Computed values

| crystal | space group | case | theory | remark | result |
|---|---|---|---|---|---|
| AlB<sub>3</sub>N<sub>2</sub>P<sub>2</sub> | - | freestanding sheet, -1.5% biaxial strain in its plane | DFT-PBEsol | - | average nearest-neighbor distance ⟨d<sub>NN</sub>⟩ 1.604 Å; thickness excluding van der Waals radii 3.501 Å; shortest center-to-vertex distance in the B coordination polyhedron 1.393 Å; maximum distance from B to its first-shell neighbors 1.668 Å |
| CaAgOF | P4/nmm, #129 | on the lattice of PbAgOF | DFT-PBE | - | average nearest-neighbor distance ⟨d<sub>NN</sub>⟩ 2.481 Å; mean Ca-site bond distance (CN = 4) 2.374 Å |
| LaScO<sub>3</sub> | R-3c, #167 | on the lattice of LaAlO3 | DFT-PBEsol | - | average nearest-neighbor distance ⟨d<sub>NN</sub>⟩ 1.999 Å; mean Sc-site bond distance (CN = 6) 1.940 Å |
| MgCdHf2O6 | R3 | +3.38% shear strain between [0001] and [11-20] | DFT-PBEsol | - | average nearest-neighbor distance ⟨d<sub>NN</sub>⟩ 2.049 Å; shortest center-to-vertex distance in the Hf coordination polyhedron 2.024 Å; maximum distance from Hf to its first-shell neighbors 2.158 Å |
| Y<sub>3</sub>Sc<sub>2</sub>InN<sub>6</sub> | P2/m, #10 | +1.5% uniaxial strain along [100], other dimensions held | DFT-PBEsol | - | average nearest-neighbor distance ⟨d<sub>NN</sub>⟩ 2.329 Å; shortest center-to-vertex distance in the Sc coordination polyhedron 2.299 Å; maximum distance from Sc to its first-shell neighbors 2.395 Å |
| HfWSiPd | Pmmm, #47 | on the lattice of HfWSiGe | DFT-PBE | - | average nearest-neighbor distance ⟨d<sub>NN</sub>⟩ 2.659 Å; mean Pd-site bond distance (CN = 14) 2.982 Å |
| MnCo<sub>2</sub>Ga | Fm-3m, #225 | on the lattice of MnCo2Sb | DFT-PBEsol | - | average nearest-neighbor distance ⟨d<sub>NN</sub>⟩ 2.568 Å; mean Ga-site bond distance (CN = 8) 2.568 Å |
| TaNbO<sub>5</sub> | P2<sub>1</sub>/m, #11 | +1.12% shear strain between [010] and [100] | DFT-PBE | - | average nearest-neighbor distance ⟨d<sub>NN</sub>⟩ 1.883 Å; shortest center-to-vertex distance in the Ta coordination polyhedron 1.844 Å; maximum distance from Ta to its first-shell neighbors 2.219 Å |
| Co<sub>2</sub>TiAg | Pmm2, #25 | on the lattice of Co2NiAg | DFT-PBEsol | - | average nearest-neighbor distance ⟨d<sub>NN</sub>⟩ 2.531 Å; mean Ti-site bond distance (CN = 12) 2.565 Å |
| Ca<sub>2</sub>TaTiO<sub>6</sub> | Fm-3m, #225 | on the lattice of Sr2TaTiO6 | DFT-PBEsol | - | average nearest-neighbor distance ⟨d<sub>NN</sub>⟩ 2.140 Å; mean Ca-site bond distance (CN = 12) 2.803 Å |
| HfTa<sub>2</sub>W<sub>4</sub>N<sub>7</sub> | C2/m, #12 | on the lattice of HfTa2Nb4N7 | DFT-PBE | - | average nearest-neighbor distance ⟨d<sub>NN</sub>⟩ 2.136 Å; mean W-site bond distance (CN = 6) 2.281 Å |
| rhombohedral perovskite KNbO<sub>3</sub> | - | - | DFT (r2SCAN) | doubtful | average nearest-neighbor distance ⟨d<sub>NN</sub>⟩ 2.066 Å |
| Nb<sub>3</sub>VC<sub>2</sub> | P3m1, #156 | +3.6% shear strain between [0001] and [11-20] | DFT-PBE | - | average nearest-neighbor distance ⟨d<sub>NN</sub>⟩ 2.143 Å; shortest center-to-vertex distance in the V coordination polyhedron 2.067 Å; maximum distance from V to its first-shell neighbors 2.080 Å |
| In5Sb4Bi | R3m | on the lattice of Ga5Sb4Bi | DFT-PBE | - | average nearest-neighbor distance ⟨d<sub>NN</sub>⟩ 2.705 Å; mean In-site bond distance (CN = 4) 2.712 Å |
| V<sub>2</sub>O<sub>5</sub> | Pmm2, #25 | on the lattice of Ta2O5 | DFT-PBEsol | - | average nearest-neighbor distance ⟨d<sub>NN</sub>⟩ 1.809 Å; d<sub>avg</sub> (V site to first-shell neighbours) 2.020 Å |
| TaVO5 | Cm | +4.5% uniaxial strain along [100], other dimensions held | DFT-PBEsol | - | average nearest-neighbor distance ⟨d<sub>NN</sub>⟩ 1.811 Å; shortest center-to-vertex distance in the Ta coordination polyhedron 1.899 Å; maximum distance from Ta to its first-shell neighbors 2.159 Å |